Calculations on the reaction of HCl with InF2(H2O)–NHIn(OH)2(H2O) (model compound for InN) that cleaves the In–N linkage in aqueous solution (reactants plus 3 explicit H2O, preformed etchant complex conc. 1 M, incoming group attaches to the metal first) with LC-ωPBE-D3(BJ)/SMD//B3LYP-D4 (remark: this method missed its lab check; the metal has fewer neighbors than in many solids, so may react far more easily than its film; the metal may hold too few waters; ωB97M-V's barriers on metals are below measured ones; forms with a further bridge, which can be much lower, were left out) yield a free energy of activation ΔG_act (25 °C, max. rise from reactants or any prior minimum) of 76.5 kJ mol⁻¹ and a common logarithm of the transition-state theory (TST) rate per bond per second with 1 molar pre-associated etchant at 25 °C of -0.6. With DD-PBE0 on HSE06 geometries, we obtain for the Ba_{Hf}–Li_{i} center in monoclinic hafnium dioxide (charge 0, spin 1/2, about C1 symmetry, nucleus: Ba with 8 O at 2.37 to 3.21 Å, part of the defect, 4.41 Å from the atom with the most spin) (remark: this charge is never the stable one) a ¹³⁷Ba quadrupole coupling constant C_Q of -110 MHz and a site spin magnetisation (Voronoi-cell integration) of 0.013 electrons. With rev-vdW-DF2, we obtain for the reaction HF* → F* + H* on Si-terminated Mo3Si(110) precovered with 17.7 F per nm² (1.35 nm² cell) (remark: the barrier may be too high, as the path starts above the reactants' lowest state; the surface itself rearranges; the layer rearranges into a higher form than its reference, and a lower one may exist) a F–H distance in the transition state, breaking bond of 1.08 Å, a ν‡ (magnitude of the imaginary frequency, fixed slab) of 462 cm⁻¹, a q_ads(TS), net Bader charge of -0.31 e and a zero-point energy contribution to the forward activation barrier of -0.09 eV. Calculations on the Hf_{Y}–N_{O} center in cubic yttrium(III) oxide (global-minimum configuration found for each charge state) with DD-r²SCAN (remark: its two charges lie on unlike sites or axes; not checked against measurements) yield an acceptor level (0/1−) above E_v of 6.22 eV, a pressure dependence of the (0/-1) level above E_V, d(E_T − E_V)/dP of 22 meV/GPa and a linear pressure coefficient of E_CBM − ε(0/-1) of 7 meV/GPa. Calculations on phosphorus ingress at the (110) face of molybdenum (1.8 phosphorus atoms nm⁻², surface to subsurface (depth ≤ 2.15 Å), most stable site in each region) with BEEF-vdW on rescaled rev-vdW-DF2 geometries (remark: not checked against measurements; the saddle leads to a state with a displaced host atom) yield an overall classical barrier height (ZPE excluded) of 6.30 eV. With r²SCAN+rVV10, we obtain for a freestanding 6-cation-layer (100) slab cleaved from bulk C2/m β-Ga2O3 (bare (2×1) cell, 1 Sc_Ga per 35 Å², dopants in the outermost cation layer, indexed on a 12.2 × 3.0 × 5.8 Å cell) (remark: not checked against measurements) a mean change on doping in the bond vectors of cation layer 1, counted from the face near the dopants of 0.08 Å, a mean change on doping in the bond vectors of cation layer 2, counted from the face near the dopants of 0.02 Å, a mean change on doping in the bond vectors of cation layer 3, counted from the face near the dopants of 0.01 Å, a mean change on doping in the bond vectors of cation layer 4, counted from the face near the dopants of 0.00 Å, a mean change on doping in the bond vectors of cation layer 5, counted from the face near the dopants of 0.00 Å and a mean change on doping in the bond vectors of cation layer 6, counted from the face near the dopants of 0.00 Å. With rev-vdW-DF2, we obtain for HI* → H* + I* on PF3-precovered Rh(111) (3.0 PF3/nm²) (periodic surface cell of 1.01 square nanometres) (remark: not checked against measurements) a reaction energy with each species adsorbed separately of -1.86 eV. With LAK on r²SCAN geometries, we obtain for an O atom (bonded to 1 Ga and 2 Zn; 2.92 Å from the defect) at an O vacancy holding two H (charge 0; as two H on metals; the missing O was bonded to 1 Ga and 2 Zn; nearest metals Ga at 1.8 Å, Zn at 2.0 Å, Zn at 2.1 Å, Zn at 2.8 Å and Zn at 3.7 Å) in a-Ga-Zn-O (cation ratio Ga:Zn = 1:1) (remark: such values missed their lab check; a learned potential made the glass) an oxygen-17 quadrupolar coupling C_Q of 3.36 MHz. With HSE06-D3(BJ)//r²SCAN+rVV10, we obtain for the etch step (*Ge)GeCl3 → *GeCl + GeCl2(g) (GeCl2 leaving; once the site has reacted with 2 HCl) on Ge(111):H (1 H per top Ge) (lateral cell size: 1.25 nm²) (remark: r2SCAN+rVV10 missed its lab check on desorption; may include the relief of strain in an etched pit) a ΔE_rxn (to separated products) of 1.09 eV. With HSE06 ΔSCF on r²SCAN+rVV10 geometries, we obtain for a C atom (bonded to 3 H and C) of intact adsorbed EtOH on clean Cu2O(111) (adsorbate coverage of 0.81 per nm²) (remark: its lab check passed, but had no case like this; another termination may be more stable; the surface is metastable, as it has a lower form; includes a rearrangement of the slab) a C 1s core ionization energy (relative to the vacuum level of the surface with no adsorbate, calibrated using one experimental peak) of 290.42 eV. With rev-vdW-DF2, we obtain for HCHO on Ru(0001) in the presence of preadsorbed acac (2.5 ligands/nm²) (1.59 nm² cell, acac: acetylacetonate) a nearest-neighbour C_ads–Ru_surf distance of 2.13 Å, a nearest-neighbour O_ads–Ru_surf distance of 2.15 Å, a maximum C-H bond length within the adsorbate of 1.11 Å and a C–O bond distance in the adsorbate of 1.41 Å. Calculations on substitutional Mg at the Si site 5.0 Å below the Ni/Si-terminated NiSi(010) surface (lattice parameters b < a < c) with r²SCAN+rVV10 on rescaled rev-vdW-DF2 geometries (remark: the same calculation in rev-vdW-DF2 missed its lab check on pure metals) yield a substitution energy of Mg for Si relative to bulk Mg and bulk Si of 0.83 eV. With optB88-vdW//rev-vdW-DF2, we obtain for the reaction NH2NH* → NH2* + NH* on Pt(111) (remark: not checked against measurements) a reaction energy with each species adsorbed separately of -0.76 eV. With HSE06 on r²SCAN geometries, we obtain for an In atom (bonded to 6 O; to 5 O without the defect; 3.08 Å from the defect) at interstitial H (charge -1; as a hydroxyl; nearest metals Ga at 2.3 Å, Ga at 2.5 Å, In at 2.5 Å, Ga at 2.9 Å and In at 3.0 Å) in amorphous In-Ga oxide (In:Ga = 1:2) (remark: such values missed their lab check, which had only other elements; a learned potential made the glass; metals trap two of the electrons, and in HSE06 such forms are almost never as stable as charge +1; includes a lasting rearrangement of the glass) a nuclear quadrupole interaction constant C_Q(¹¹⁵In) of -290 MHz. With HSE06 on r²SCAN geometries, we obtain for an O atom (neighbours Ga at 1.86 Å (which has 4 O), In at 2.09 Å (5 O), In at 2.19 Å (6 O); 2.49 Å from the defect) at interstitial H (charge -1; as H on metal; nearest metals Zn at 1.6 Å, In at 1.9 Å, Ga at 2.5 Å, Ga at 3.0 Å and Ga at 3.4 Å) in amorphous 1:1:2 indium-gallium-zinc oxide (remark: such values missed their lab check; a learned potential made the glass; usually not the lowest form at this charge; includes a lasting rearrangement of the glass) an oxygen-17 quadrupolar coupling C_Q of 5.21 MHz and a quadrupolar asymmetry of 0.37. Calculations on the Sc_{Mg}–H_{i} center in B1 magnesia (charge 0, C3v symmetry, atom: the defect's H, with 1 Sc, 3 Mg and 4 O as neighbours) with DFT-r2SCAN yield a largest wavenumber from the one-atom partial Hessian (rest of the lattice frozen) of 1936 cm⁻¹, a ν̃_E (intermediate-stiffness axis, all other atoms fixed) of 1574 cm⁻¹ and a lowest principal Einstein frequency of the atom with the rest of the lattice held fixed of 1573 cm⁻¹. Calculations on F bound to the Si vacancy in MoSi2 (molybdenum disilicide) (I4/mmm) (F coordination: 1 Mo + 4 Si, vacancy E_f included, F ref.: HF with H2 evolved, Si ref.: pure element) with PBEsol on rescaled r²SCAN geometries (remark: not checked against measurements; vacancy energies converge slowly with the cell's size in this crystal) yield a solution energy without ZPE correction of 3.67 eV and a zero-point-corrected dissolution energy (zero-point term from r²SCAN) of 3.61 eV. With HSE06-D3(BJ)//r²SCAN+rVV10, we obtain for the etch step (*NH)(*O)Si(OH)2 + H2O(g) + H2O(g) → (*NH)Si(OH)3 + *OH + H2O(g) (H2O breaking the Si-O back bond, with a second H2O as the proton's relay; once the site has reacted with 1 H2O) on amorphous Si2N2O terminated with 1.7 NH2, 3.4 OH and 3.4 NH groups per nm² (Si site with initial Si-O bond lengths of 1.62, 1.63 and 1.66 Å and Si-N of 1.71 Å, cleavage of the 1.66 Å bond, 1.18 nm² surface cell) (remark: r2SCAN+rVV10 missed its lab check on barriers; a higher saddle may lie on the way; its edge-sharing tetrahedra may be unusually reactive; one patch of a glass that a learned potential made; one site of one small amorphous model; the saddle covers only a later part of the step; the saddle covers only part of the step; the surface is metastable, as it has a lower form) a reverse barrier from the adsorbed products of 1.14 eV. Calculations on an O atom (of a hydroxyl; neighbours In at 2.19 Å (which has 6 O), In at 2.26 Å (7 O), In at 2.26 Å (5 O); H at 0.977 Å; 0.98 Å from the defect) at interstitial H (charge -1; as a hydroxyl; nearest metals In at 2.4 Å, Ga at 2.6 Å, In at 2.6 Å, In at 2.7 Å and In at 2.8 Å) in a-In-Ga-O (cation ratio In:Ga = 3:1) with r²SCAN ΔSCF (remark: a learned potential made the glass; it may ionize in a larger cell; metals trap two of the electrons, and in HSE06 such forms are almost never as stable as charge +1; without the cell's charged background, about 0.2 eV higher per unit of positive charge) yield an O 1s core-level shift (CLS) from the mean O binding energy in the pristine film of 0.75 eV. Calculations on the Au_{Si}–Sb_{Si} center in diamond cubic silicon (global-minimum configuration found for each charge state) with DFT-HSE06 (remark: the spin is unsure) yield a variation in defect formation energy with Fermi level at the top of the valence band, charge state +1, isotropic volume change of -1.5% of 138 meV, a variation in defect formation energy with Fermi level at the top of the valence band, charge state +1, isotropic volume change of +1.5% of -135 meV, a change in defect formation energy at -2% biaxial strain in the (001) plane, most favorable orientation, charge state +1, Fermi level at the VBM of 82 meV, a change in defect formation energy at +2% biaxial strain in the (001) plane, most favorable orientation, charge state +1, Fermi level at the VBM of -249 meV, a strain-induced shift in formation energy for the lowest-energy defect orientation, uniaxial stress along [110], -1% strain, q = +1, E_F = E_VBM of 24 meV and a strain-induced shift in formation energy for the lowest-energy defect orientation, uniaxial stress along [110], +1% strain, q = +1, E_F = E_VBM of -78 meV. Calculations on an O vacancy in amorphous In-Ga-Zn oxide (In:Ga:Zn = 1:3:6) (154-atom sample no. 8) with DD-PBE0 + transition-state theory with r²SCAN prefactors (remark: a learned potential made the glass; not checked against measurements) yield an Arrhenius pre-exponential of the diffusivity as log10(D_0 in cm²/s), q = +2, T = 100–400 °C of -1.1. Calculations on a free-standing (100) slab, 2.94 nm thick, of Ni (nickel) (Fm-3m) (17-layer slab at 300 K, current in the [011] direction) with DFT-PBEsol (remark: not checked against measurements) yield a conductance per unit width in the ballistic limit of 62.3 G₀/nm, an area-normalized ballistic conductance of 1.64 ×10¹⁵ S/m², a ballistic conductance per unit area relative to bulk of 0.862, a (σ/τ)/(σ/τ)_bulk at equal constant τ of 0.805 and a majority-spin ballistic conductance fraction G_maj/(G_maj + G_min) of 31 %. Calculations on a Pd_{Al} center in 2H-aluminum nitride (charge 0, spin 3/2, about C3v symmetry, nucleus: N with 4 Al at 1.89 to 1.91 Å, 3.07 Å from the atom with the most spin) with r²SCAN on HSE06 geometries (remark: in a test radical the isotropic part was over 25% off the all-electron value) yield an isotropic hyperfine parameter A_iso of ¹⁴N of 1.67 MHz and a dipolar hyperfine coupling T of ¹⁴N (A∥ = A_iso + 2T) of 0.44 MHz. Calculations on O on As's site near the interface of Al2O3 on As-terminated In0.5Ga0.5As(001) (7.3 Å into the In0.5Ga0.5As from interface 1, the upper As-terminated (001) face of In0.5Ga0.5As against Al2O3, at a site bonded to 2 Ga + 2 In) with DFT-r2SCAN (remark: one site in one model; one charge is only metastable; the same calculation in HSE06 missed its lab check) yield an energy of the +1/0 transition level relative to the valence-band edge of In0.5Ga0.5As of 0.56 eV, an energy of the +1/-1 transition level relative to the valence-band edge of In0.5Ga0.5As of 0.38 eV and an energy of the 0/-1 transition level relative to the valence-band edge of In0.5Ga0.5As of 0.20 eV. With rev-vdW-DF2, we obtain for the band of the skeletal bend at C bonded to Co, Ir and O (mixed with the skeletal bend at Co bonded to six C and three Ir; skeletal bend at Ir bonded to C, Co and 9 Ir; the 2nd highest in wavenumber of 3 such; one mode per cell) at the reacting site after the step CoCp(CO)2 → Co(C5H5)(CO)* + CO* on pristine Ir(111) slab (slab model with a cell area of 1.0 nm²) (remark: not checked against measurements; the product may have lower forms) an out-of-plane IR intensity per cell of 0.0 km/mol. Calculations on [Hg(C2H3N3)2(H2O)3]2+ (solvent: water) (distorted square pyramidal, singlet, ligand bound by 2 ring N, protonated at ring N ×2; ligand, in any protonation state: 1,2,4-triazole) with B3LYP-D4/C-PCM with no outer waters (remark: a structure keeps a stray imaginary mode) yield a bond length r(O-H) at the H bearing the most positive charge of 0.971 Å, a zero-point vibrational energy (ZPVE) of 512.0 kJ mol⁻¹ and a co-ordination number of the mercury centre of 5. Calculations on a C atom (in C2H6Al; bonded to 3 H and Al, and to Zn of the surface) of the adsorbed product of the step AlMe3 → AlMe2* + Me* on bare wurtzite ZnO(10-10) surface (adsorbate coverage of 0.75 per nm²) with r²SCAN ΔSCF on r²SCAN+rVV10 geometries (remark: its lab check passed, but had no case like this; the product may have lower forms) yield a C 1s core ionization energy (relative to the vacuum level of the surface with no adsorbate, calibrated using one experimental peak) of 289.07 eV. Calculations on the reaction Ta-N + CH3OH → Ta-OCH3 + H-N of one molecule with one Ta-N bond in Ta3N5 with an amorphous structure (at a typical 2.04 Å Ta–N bond (attacked Ta with CN = 6 to N, leaving N bound to 4 Ta, angles 99°, 112° and 127° to the bond), final state) with r²SCAN+rVV10 (remark: a learned potential made the glass; other bonds change too; the molecule splits at another bond first; the attacked bond doesn't fully break) yield a q_Bader(attacked Ta) of 2.53 e, a leaving N Bader charge of -1.59 e, a Bader charge on the O atom of the molecule of -1.22 e and a QTAIM charge of the transferred H atom of 0.44 e. Calculations on an ordered monolayer of the phosphonic acid C12H11O3P (R-PO(OH)2 → RPO3H* + ½ H2, R = biphenyl-4-yl) on pristine (111) facet of Au (Γ = 3.92 molecules nm⁻², 2/cell) with BEEF-vdW on rev-vdW-DF2 geometries (remark: not checked against measurements; without the herringbone reconstruction) yield a grafting energy per molecule from the vapour onto the ungrafted surface (favourable when negative) of -0.44 eV and a work function of the bare surface of 5.39 eV. Calculations on the P_{Si}–v_{Zr} center in ZrSiO4 (zirconium orthosilicate) (I4_1/amd) (charge state -1) with DFT-r2SCAN (remark: such values missed their lab check) yield an initial-state ΔE_B(O 1s) w.r.t. perfect crystal (one atom at r = 2.9 Å from defect center, higher-valued of 2 site types at this r) of 1.85 eV, an initial-state Si 2p core-level binding energy shift relative to the pristine crystal for an atom 3.3 Å from the defect center of -0.79 eV, an initial-state O 1s core-level binding energy shift relative to the pristine crystal for an atom 3.6 Å from the defect center of 2.26 eV, an initial-state O 1s core-level binding energy shift relative to the pristine crystal for an atom 4.0 Å from the defect center of -1.22 eV, an initial-state Si 2p core-level binding energy shift relative to the pristine crystal for an atom 4.4 Å from the defect center of 0.03 eV and an initial-state Si 2p core-level binding energy shift relative to the pristine crystal for an atom 4.5 Å from the defect center of -0.16 eV. With DFT-r2SCAN, we obtain for interstitial N next to a vacancy of La in Al2La (Fd-3m) (remark: not checked against measurements) a ΔE_f relative to the most stable N site (Al-rich limit set by E_f = 0 for a native defect) of 0.26 eV, a ΔE_f relative to the most stable N site (La-rich limit set by E_f = 0 for a native defect) of 2.91 eV and an E_f − E_f,min for N sites at mid-range chemical potentials of 1.58 eV. With r²SCAN+rVV10, we obtain for the ligand transfer F* + HBr → Br* + HF, which hands Br to a top Si atom (originally bonded to 3 O and 1 F) on α-cristobalite SiO2(101) with 4.9 × 10¹⁴ F atoms per cm² (in-plane supercell area: 1.63 nm2) (remark: this method missed its lab check on barriers) an intrinsic activation energy (relative to the adsorbed reactant) of 1.81 eV, an energy of the TS referenced to the separated reactants of 1.58 eV, a reverse barrier from the adsorbed products of 1.19 eV and an overall activation energy with desorption included, taken as the largest climb from any state to a later one of 1.81 eV.